Computed values

InAl3P3As in P3m1 (on the lattice of GaAl3P3As) was studied in DFT-r2SCAN, where its shear modulus (VRH average) equals 43.22 GPa, its Hill-averaged Young's modulus equals 113.7 GPa, its elastic stiffness coefficient c11 equals 166.1 GPa, its elastic stiffness coefficient c12 equals 78.01 GPa and its elastic stiffness coefficient c13 equals 60.34 GPa.
LiPtPd2 in P4/mmm was studied in PET-OMat-S (machine-learned potential), where its shear modulus (VRH average) equals 47.38 GPa, its Hill-averaged Young's modulus equals 128.6 GPa, its elastic stiffness coefficient c11 equals 177.1 GPa, its elastic stiffness coefficient c12 equals 123.4 GPa, its elastic stiffness coefficient c13 equals 139.0 GPa and its elastic stiffness coefficient c33 equals 197.4 GPa.
Within PET-OMat-S (machine-learned potential), CoGe2 in C2/m is found to have a shear modulus (VRH average) of 56.21 GPa, a Hill-averaged Young's modulus of 145.8 GPa, a VRH Poisson's ratio of 0.297, a longitudinal sound speed in the polycrystalline material of 5.038 km s⁻¹, a speed of sound (shear waves, polycrystal) of 2.709 km s⁻¹ and a θD from elastic constants of 367.1 K.
Pd6Cu in R-3 was studied in GFN1-xTB (tight binding), where its shear modulus (VRH average) equals 15.58 GPa, its Hill-averaged Young's modulus equals 45.03 GPa, its elastic stiffness coefficient c11 equals 171.9 GPa, its elastic stiffness coefficient c12 equals 124.1 GPa, its elastic stiffness coefficient c13 equals 117.9 GPa and its elastic stiffness coefficient c33 equals 177.9 GPa.
Within PET-MAD-S 1.6+D3(BJ) (machine-learned potential), RaSrSTe in R3m (on the lattice of BaSrSTe) is found to have a shear modulus (VRH average) of 19.38 GPa, a Hill-averaged Young's modulus of 51.30 GPa, an elastic stiffness coefficient c11 of 71.19 GPa, an elastic stiffness coefficient c12 of 31.16 GPa, an elastic stiffness coefficient c13 of 42.18 GPa and an elastic stiffness coefficient c33 of 62.74 GPa.
Within r²SCAN+D3(BJ), CS2 in P4_2/mnm is found to have a shear modulus (VRH average) of 2.10 GPa, a Hill-averaged Young's modulus of 5.61 GPa, an elastic stiffness coefficient c11 of 6.42 GPa, an elastic stiffness coefficient c12 of 5.33 GPa and an elastic stiffness coefficient c13 of 5.03 GPa.
In2GaN3 in P-4m2 was studied in DFT-PBEsol, where its shear modulus (VRH average) equals 64.58 GPa, its Hill-averaged Young's modulus equals 169.3 GPa, its elastic stiffness coefficient c11 equals 256.4 GPa, its elastic stiffness coefficient c12 equals 64.75 GPa, its elastic stiffness coefficient c13 equals 125.2 GPa and its elastic stiffness coefficient c33 equals 202.7 GPa.
Within DFT-PBEsol, La3CuSnS7 in P6_3 is found to have a shear modulus (VRH average) of 31.79 GPa, a Hill-averaged Young's modulus of 81.56 GPa, an elastic stiffness coefficient c11 of 111.0 GPa, an elastic stiffness coefficient c12 of 36.37 GPa and an elastic stiffness coefficient c13 of 46.87 GPa.
Within DFT-PBEsol, K2PbAs2 in Ibam is found to have a shear modulus (VRH average) of 4.85 GPa, a Hill-averaged Young's modulus of 13.41 GPa, a VRH Poisson's ratio of 0.381, a longitudinal sound speed in the polycrystalline material of 2.471 km s⁻¹ and a speed of sound (shear waves, polycrystal) of 1.082 km s⁻¹.
TiCuB in Cmcm was studied in PET-OMat-S (machine-learned potential), where its shear modulus (VRH average) equals 130.7 GPa, its Hill-averaged Young's modulus equals 315.4 GPa, its ΔE relative to P-3m1 equals -143.6 meV per atom, its VRH Poisson's ratio equals 0.207, its longitudinal sound speed in the polycrystalline material equals 7.570 km s⁻¹ and its speed of sound (shear waves, polycrystal) equals 4.602 km s⁻¹.
AgSbS in Pnma was studied in DFT-PBEsol, where its shear modulus (VRH average) equals 12.38 GPa, its Hill-averaged Young's modulus equals 34.34 GPa, its VRH Poisson's ratio equals 0.387, its longitudinal sound speed in the polycrystalline material equals 3.474 km s⁻¹, its speed of sound (shear waves, polycrystal) equals 1.493 km s⁻¹ and its θD from elastic constants equals 169.4 K.
Pd2BiTe3 in P-3m1 was studied in PET-OMat-S (machine-learned potential), where its shear modulus (VRH average) equals 18.57 GPa, its Hill-averaged Young's modulus equals 49.64 GPa, its elastic stiffness coefficient c11 equals 81.60 GPa, its elastic stiffness coefficient c12 equals 36.46 GPa, its elastic stiffness coefficient c13 equals 41.10 GPa and its elastic stiffness coefficient c33 equals 60.01 GPa.
Cd3Hg3TeS3Se2 in Cm was studied in Stillinger-Weber (force field), where its shear modulus (VRH average) equals 25.94 GPa, its Hill-averaged Young's modulus equals 67.36 GPa, its VRH Poisson's ratio equals 0.298, its longitudinal sound speed in the polycrystalline material equals 3.667 km s⁻¹, its speed of sound (shear waves, polycrystal) equals 1.967 km s⁻¹ and its θD from elastic constants equals 217.3 K.
In2Ga2SSe3 in Pm was studied in PET-OMAD-S+D3(BJ) (machine-learned potential), where its shear modulus (VRH average) equals 20.20 GPa, its Hill-averaged Young's modulus equals 50.98 GPa and its VRH Poisson's ratio equals 0.262.
Within MACE-MPA-0 (machine-learned potential), Hg4SSe3 in C2/m is found to have a shear modulus (VRH average) of 17.63 GPa, a Hill-averaged Young's modulus of 47.58 GPa, a VRH Poisson's ratio of 0.350, a longitudinal sound speed in the polycrystalline material of 2.871 km s⁻¹, a speed of sound (shear waves, polycrystal) of 1.380 km s⁻¹ and a θD from elastic constants of 160.1 K.
Within MACE-MPA-0 (machine-learned potential), Ca2IrInO6 in C2/m is found to have a shear modulus (VRH average) of 44.91 GPa, a Hill-averaged Young's modulus of 121.3 GPa, a VRH Poisson's ratio of 0.350, a longitudinal sound speed in the polycrystalline material of 5.582 km s⁻¹, a speed of sound (shear waves, polycrystal) of 2.679 km s⁻¹ and a θD from elastic constants of 383.1 K.
Within MACE-MPA-0 (machine-learned potential), Ti2RhNi8 in C2/m is found to have a shear modulus (VRH average) of 79.97 GPa, a Hill-averaged Young's modulus of 209.6 GPa, a VRH Poisson's ratio of 0.310, a longitudinal sound speed in the polycrystalline material of 5.874 km s⁻¹, a speed of sound (shear waves, polycrystal) of 3.080 km s⁻¹ and a θD from elastic constants of 448.4 K.
Within MACE-MPA-0 (machine-learned potential), Sn7S2Se2Te3 in R-3m is found to have a shear modulus (VRH average) of 20.13 GPa, a Hill-averaged Young's modulus of 52.46 GPa, an elastic stiffness coefficient c11 of 70.57 GPa, an elastic stiffness coefficient c12 of 29.09 GPa, an elastic stiffness coefficient c13 of 36.13 GPa and an elastic stiffness coefficient c33 of 56.51 GPa.
COS in R3m was studied in vdW-DF3-opt1, where its shear modulus (VRH average) equals 4.83 GPa, its Hill-averaged Young's modulus equals 12.27 GPa, its elastic stiffness coefficient c11 equals 13.80 GPa, its elastic stiffness coefficient c12 equals 6.26 GPa and its elastic stiffness coefficient c13 equals 1.12 GPa.
Within Stillinger-Weber (force field), Cd3Zn3SSe5 in P3m1 is found to have a shear modulus (VRH average) of 31.88 GPa, a Hill-averaged Young's modulus of 81.86 GPa, an elastic stiffness coefficient c11 of 114.1 GPa, an elastic stiffness coefficient c12 of 45.14 GPa, an elastic stiffness coefficient c13 of 36.64 GPa and an elastic stiffness coefficient c33 of 104.6 GPa.
Within MACE-MPA-0 (machine-learned potential), Sr2HfZrP4 in Imma is found to have a shear modulus (VRH average) of 48.53 GPa, a Hill-averaged Young's modulus of 120.8 GPa, a maximum phonon frequency at Γ (simulation cell) of 318.1 cm-1, an E_rel (reference: P2/m ordering, 46% unlike pairs) of 154.0 meV per atom, a VRH Poisson's ratio of 0.244 and a longitudinal sound speed in the polycrystalline material of 5.286 km s⁻¹.
Within rev-vdW-DF2, SrBi2O4 in R-3m is found to have a shear modulus (VRH average) of 10.75 GPa, a Hill-averaged Young's modulus of 30.25 GPa, an elastic stiffness coefficient c11 of 119.3 GPa, an elastic stiffness coefficient c12 of 95.28 GPa and an elastic stiffness coefficient c13 of 24.20 GPa.
Within PET-OMat-S (machine-learned potential), RhCu6Pt in P-6m2 is found to have a shear modulus (VRH average) of 51.34 GPa, a Hill-averaged Young's modulus of 139.7 GPa, an elastic stiffness coefficient c11 of 244.5 GPa, an elastic stiffness coefficient c12 of 147.7 GPa, an elastic stiffness coefficient c13 of 112.0 GPa and an elastic stiffness coefficient c33 of 270.4 GPa.
Within PET-MAD-S 1.6 (machine-learned potential), Ge2SnS2Te in P3m1 is found to have a shear modulus (VRH average) of 18.94 GPa, a Hill-averaged Young's modulus of 46.42 GPa, an elastic stiffness coefficient c11 of 76.30 GPa, an elastic stiffness coefficient c12 of 23.13 GPa, an elastic stiffness coefficient c13 of 21.85 GPa and an elastic stiffness coefficient c33 of 22.10 GPa.